DFT results

r²SCAN run on YAgSe₂ in Pmm2 finished: ΔHf = -1.34 eV per atom